Calculated properties

PtRh2Ni3Al6 (space group Pmm2), +4.5% biaxial strain in the (100) plane
functional: PBE
average DOS within approximately ±0.4 eV of the Fermi level: 0.405 states/eV per atom

ordered Ta₅Ge₁.₅Si₁.₅ (space group Fmm2), +2.4% uniaxial strain along [100]
functional: r2SCAN
average DOS within approximately ±0.4 eV of the Fermi level: 0.348 states/eV per atom

Ti₂NbMoO₈ (space group C2/m), at 2 GPa
functional: LDA+U
average DOS within approximately ±0.4 eV of the Fermi level: 0.228 states/eV per atom
spin polarisation near the Fermi level: 19.18 %
maximum spin magnetic moment on a single atom: 1.846 μ_B

cubic rubidium copper trifluoride
functional: LAK
average DOS within approximately ±0.4 eV of the Fermi level: 0.369 states/eV per atom

HfNb3Ge4 (space group Pmmn), on the lattice of HfNb3Si4
functional: PBEsol
average DOS within approximately ±0.4 eV of the Fermi level: 0.473 states/eV per atom

ReY₃B₇ (space group Cmcm), -1.6% biaxial strain in the (001) plane
functional: PBEsol
remark: doubtful
average DOS within approximately ±0.4 eV of the Fermi level: 0.283 states/eV per atom

ordered TiSi₀.₇₅Ge₀.₂₅ (space group Cmmm)
functional: LDA
average DOS within approximately ±0.4 eV of the Fermi level: 0.650 states/eV per atom

Ge11C (space group Cm)
functional: LDA
average DOS within approximately ±0.4 eV of the Fermi level: 0.099 states/eV per atom

As4Ga3AlN8 (space group P3m1), on the lattice of In4Ga3AlN8
functional: PBEsol
average DOS within approximately ±0.4 eV of the Fermi level: 0.194 states/eV per atom

Sn₂BaS₃ (space group Cmcm)
functional: SCAN
average DOS within approximately ±0.4 eV of the Fermi level: 0.279 states/eV per atom

Nb2W2S5TeSe2 (space group Pm), +3.38% shear strain between [010] and [100]
functional: rSCAN
average DOS within approximately ±0.4 eV of the Fermi level: 0.316 states/eV per atom

Mo6SbS8 (space group R-3), +3% biaxial strain in the (0001) plane
functional: rev-vdW-DF2
average DOS within approximately ±0.4 eV of the Fermi level: 0.469 states/eV per atom

FeSc₅N₆ (space group P-3m1)
functional: PBEsol
remark: doubtful
average DOS within approximately ±0.4 eV of the Fermi level: 0.310 states/eV per atom
maximum spin magnetic moment on a single atom: 0.000 μ_B
spin polarisation near the Fermi level: -77.34 %

Ta2NbV3N6 (space group P-6), +3% biaxial strain in the (0001) plane, other dimensions held
functional: PBEsol
remark: doubtful: the average over energy may be far from the value at the Fermi level itself, and can even change the other way
average DOS within approximately ±0.4 eV of the Fermi level: 0.253 states/eV per atom

PtIr₅W₆ (space group Pmm2)
functional: revTPSS
average DOS within approximately ±0.4 eV of the Fermi level: 0.571 states/eV per atom

WMo2TaTe8 (space group Pm), on the lattice of WMo2VTe8
functional: rev-vdW-DF2
average DOS within approximately ±0.4 eV of the Fermi level: 0.366 states/eV per atom

Al₁₂Mo₂NbTa (space group Pmmm), -1.2% uniaxial strain along [100]
functional: PBEsol
average DOS within approximately ±0.4 eV of the Fermi level: 0.390 states/eV per atom
strain energy per atom: 0.918 meV per atom
axial stress under uniaxial loading (tensile positive): -1.598 GPa

Ta3Mo3C4 (space group P3m1), +0.8% biaxial strain in the (0001) plane
functional: PBE
average DOS within approximately ±0.4 eV of the Fermi level: 0.475 states/eV per atom
strain energy per atom: 2.212 meV per atom
average in-plane stress (tensile positive): 3.939 GPa

Ga3Al3NAs5 (space group Pm), +2.4% uniaxial strain along [001], other dimensions held
functional: PBEsol
average DOS within approximately ±0.4 eV of the Fermi level: 0.040 states/eV per atom
strain energy per atom: 5.533 meV per atom
axial stress under uniaxial loading (tensile positive): 3.571 GPa

CuFe₅Se₆ (space group R-3)
functional: PW91
average DOS within approximately ±0.4 eV of the Fermi level: 0.962 states/eV per atom
spin polarisation near the Fermi level: -35.29 %
maximum spin magnetic moment on a single atom: 2.614 μ_B

Pt3IrSi4 (space group Cm), -1% uniaxial strain along [001]
functional: vdW-DF2
average DOS within approximately ±0.4 eV of the Fermi level: 0.229 states/eV per atom

Sr3FeN3 (space group P63/m)
functional: PBE
average DOS within approximately ±0.4 eV of the Fermi level: 0.244 states/eV per atom
maximum spin magnetic moment on a single atom: 1.450 μ_B

ordered Hf₀.₃₇₅Zr₀.₆₂₅N (space group P3m1)
functional: r2SCAN
average DOS within approximately ±0.4 eV of the Fermi level: 0.246 states/eV per atom

ordered PtS₀.₆Se₁.₄ (space group Cm)
functional: rev-vdW-DF2
average DOS within approximately ±0.4 eV of the Fermi level: 0.204 states/eV per atom